Computed values

* hydrogen-passivated Si0.5Ge0.5(100)-2×1 surface (one H on each dimer atom), reacted acetylacetone (enol) (turned into C5H9O2 (with H from the slab, on Si)), coverage 0.82 per nm²: r2SCAN on r2SCAN+rVV10 geometries (remark: one random arrangement of the alloy; other products may be lower) adsorption-induced vacuum level shift ΔE_vac (relative to the surface without adsorbate) 0.06 eV
* isolated neutral Na–Ti atom pair, lowest electronic state found, spin-unrestricted: scalar-relativistic r2SCAN spin-squared expectation value ⟨S²⟩ at 1.5 Å 3.82, spin-squared expectation value ⟨S²⟩ at 1.6 Å 3.82, spin-squared expectation value ⟨S²⟩ at 1.8 Å 3.83, spin-squared expectation value ⟨S²⟩ at 2 Å 3.83, spin-squared expectation value ⟨S²⟩ at 2.2 Å 3.84, spin-squared expectation value ⟨S²⟩ at 2.4 Å 3.88
* organosilicate glass (SiCOH) with CH3/Si = 2/3 (Si27C18O45H54 model), reaction Si-O + NH3 → Si-NH2 + H-O of one molecule with one Si-O bond, at one 1.63 Å bond picked for a low transition state, with the attacked Si bonded to 4 O, and the leaving O to 2 Si at an angle of 126° to the bond: transition-state theory on r2SCAN+rVV10 (remark: not checked against measurements; the glass is a bond-switching model; no tunnelling or back reaction) log10 of the frequency factor in s⁻¹ at 900 °C, zero-point term included 10.5
* surface decomposition of SiBrI3* to SiI3* + Br* on the Si termination of TiSi2(111) in the C54 phase: harmonic transition-state theory on rev-vdW-DF2 (remark: this method missed its lab check on barriers; only an estimate, as no saddle converged) lg(k_fwd/s⁻¹) at 200 °C 10.1, lg(k_fwd/s⁻¹) at 300 °C 10.5, lg(k_fwd/s⁻¹) at 400 °C 10.8, log10 of the reverse rate coefficient in s⁻¹ per surface site at 300 °C, for unit coverages of the reacting species 0.3, reactive sticking coefficient at 300 °C (log10) -0.8
* surface-fluorinated (-111)-oriented monoclinic ZrO2 (fluorine areal density 18.0 nm⁻²), surface F atom (bonded to Zr; level with the surface's top heavy atom; one of 3 alike): r2SCAN on r2SCAN+rVV10 geometries (remark: the surface is metastable, as it has a lower form) Q_Bader of F (ground state) -0.64 e, net Bader charge of the core-ionized fluorine atom, core-hole charge included 0.05 e
* low-density amorphous structure of InGaZnO4 at 5.53 grams per cubic centimetre, Ga atom (bonded to 4 O; 3.71 Å from the defect) at an O vacancy holding one H (charge +1; as H on metal; the missing O was bonded to 1 Ga and 2 Zn; nearest metals Ga at 1.7 Å, Zn at 1.8 Å, Zn at 2.4 Å, Zn at 3.3 Å and Zn at 3.4 Å): DFT (r2SCAN) (remark: such values missed their lab check; a learned potential made the glass) gallium-71 quadrupolar coupling C_Q 24.7 MHz, electric field gradient asymmetry parameter 0.26
* gas-phase dissociative electron attachment e⁻ + Ta(tBu)Cl4 → TaCl4 + tBu⁻: ωB97M-V//ωB97X-D3(BJ) (remark: not checked against measurements) thermodynamic threshold (T = 0 K) 1.98 eV
* bare α-Al2O3(0001), surface Al atom (bonded to 3 O, and to C of the adsorbate; 0.4 Å above the adsorbate-free surface's top heavy atom) beside intact adsorbed GaEt3, coverage 0.73 per nm²: r2SCAN ΔSCF on r2SCAN+rVV10 geometries (remark: its lab check passed, but had no case like this; at best metastable, as a reacted form is lower) binding energy offset of the aluminum 2p3/2 photoemission peak from the substrate's own peak -0.32 eV, ΔBE_initial(Al 2p3/2) vs. substrate peak -0.46 eV, final-state contribution to the Al 2p3/2 core-level shift relative to the substrate peak 0.14 eV